[rev-vdW-DF2] CH3NCCH on Al/Cu-terminated θ-CuAl2(101): shortest bond from adsorbate C to surface Al = 2.10 Å, shortest bond from adsorbate C to surface Cu = 2.17 Å, shortest bond from adsorbate N to surface Al = 1.97 Å, shortest bond from adsorbate N to surface Cu = 2.17 Å, C-H bond length within the adsorbate = 1.10 Å, C-C bond length within the adsorbate = 1.43 Å
[rev-vdW-DF2] surface-bound CHCHNH on aluminum-terminated NiAl(100): shortest bond from adsorbate C to surface Al = 2.05 Å, shortest bond from adsorbate N to surface Al = 2.02 Å, C-H bond length within the adsorbate = 1.10 Å, C-C bond length within the adsorbate = 1.38 Å, C-N bond length within the adsorbate = 1.40 Å, N-H bond length within the adsorbate = 1.03 Å